formula; space group; system; theory; remark; result
Zr2Be17 intermetallic; R-3m; cell and coordinates from the r²SCAN meta-GGA; LAK; -; "(ρ₀λ)_a, constant mean free path 18.6 ×10⁻¹⁶ Ω m²; product of bulk resistivity and electron mean free path for current along c, with constant mean free path 17.9 ×10⁻¹⁶ Ω m²; product of bulk resistivity and electron mean free path ρ0λ (constant λ, conductivity averaged over directions) 18.3 ×10⁻¹⁶ Ω m²"
BaRh2B2 (barium rhodium boride); I4/mmm; cell and coordinates from the r²SCAN meta-GGA; LAK; -; "(ρ₀λ)_a, constant mean free path 23.3 ×10⁻¹⁶ Ω m²; product of bulk resistivity and electron mean free path for current along c, with constant mean free path 48.0 ×10⁻¹⁶ Ω m²; product of bulk resistivity and electron mean free path ρ0λ (constant λ, conductivity averaged over directions) 28.1 ×10⁻¹⁶ Ω m²"
half-Heusler MgAuSn; -; -; HSE06; not checked against measurements; resistivity–mean free path product, constant-λ approximation 11.9 ×10⁻¹⁶ Ω m²
Li; Im-3m; cell and coordinates from the r²SCAN meta-GGA; LAK; -; resistivity–mean free path product, constant-λ approximation 9.66 ×10⁻¹⁶ Ω m²
Li2PtH2 (lithium platinum hydride); Immm; r²SCAN geometry, a < b < c setting; LAK; -; "(ρ₀λ)_a, constant mean free path 15.8 ×10⁻¹⁶ Ω m²; resistivity–mean free path product for transport along b, constant-λ approximation 24.8 ×10⁻¹⁶ Ω m²; product of bulk resistivity and electron mean free path for current along c, with constant mean free path 620 ×10⁻¹⁶ Ω m²; product of bulk resistivity and electron mean free path ρ0λ (constant λ, conductivity averaged over directions) 28.5 ×10⁻¹⁶ Ω m²"
Hf2Ni2Sn intermetallic; P4/mbm; cell and coordinates from the r²SCAN meta-GGA; r2SCAN with spin–orbit coupling; -; "(ρ₀λ)_a, constant mean free path 40.8 ×10⁻¹⁶ Ω m²; product of bulk resistivity and electron mean free path for current along c, with constant mean free path 8.00 ×10⁻¹⁶ Ω m²; product of bulk resistivity and electron mean free path ρ0λ (constant λ, conductivity averaged over directions) 17.2 ×10⁻¹⁶ Ω m²"
Heusler LiIrGa2; -; cell and coordinates from the r²SCAN meta-GGA; LAK; -; resistivity–mean free path product, constant-λ approximation 8.43 ×10⁻¹⁶ Ω m²
TaBe12 intermetallic; I4/mmm; cell and coordinates from the r²SCAN meta-GGA; r2SCAN with spin–orbit coupling; -; "(ρ₀λ)_a, constant mean free path 20.6 ×10⁻¹⁶ Ω m²; product of bulk resistivity and electron mean free path for current along c, with constant mean free path 11.4 ×10⁻¹⁶ Ω m²; product of bulk resistivity and electron mean free path ρ0λ (constant λ, conductivity averaged over directions) 16.2 ×10⁻¹⁶ Ω m²"
hexagonal PtPb; -; -; RPBE; not checked against measurements; "(ρ₀λ)_a, constant mean free path 9.70 ×10⁻¹⁶ Ω m²; product of bulk resistivity and electron mean free path for current along c, with constant mean free path 13.9 ×10⁻¹⁶ Ω m²; direction-averaged ρ₀λ product (constant mean free path approximation) 10.8 ×10⁻¹⁶ Ω m²"
LaAuAl3 intermetallic; I4mm; cell and coordinates from the r²SCAN meta-GGA; PBEsol; -; "(ρ₀λ)_a, constant mean free path 22.0 ×10⁻¹⁶ Ω m²; product of bulk resistivity and electron mean free path for current along c, with constant mean free path 23.6 ×10⁻¹⁶ Ω m²; product of bulk resistivity and electron mean free path ρ0λ (constant λ, conductivity averaged over directions) 22.5 ×10⁻¹⁶ Ω m²"
MnP-type RhSi; -; structure optimized with r2SCAN, axes chosen so that c > a > b; HSE06; -; "(ρ₀λ)_a, constant mean free path 130 ×10⁻¹⁶ Ω m²; resistivity–mean free path product for transport along b, constant-λ approximation 19.8 ×10⁻¹⁶ Ω m²; product of bulk resistivity and electron mean free path for current along c, with constant mean free path 31.2 ×10⁻¹⁶ Ω m²; product of bulk resistivity and electron mean free path ρ0λ (constant λ, conductivity averaged over directions) 33.2 ×10⁻¹⁶ Ω m²"
CaRu2Ge2; I4/mmm; r2SCAN structure; r2SCAN; -; "(ρ₀λ)_a, constant mean free path 19.6 ×10⁻¹⁶ Ω m²; product of bulk resistivity and electron mean free path for current along c, with constant mean free path 40.7 ×10⁻¹⁶ Ω m²; product of bulk resistivity and electron mean free path ρ0λ (constant λ, conductivity averaged over directions) 23.7 ×10⁻¹⁶ Ω m²"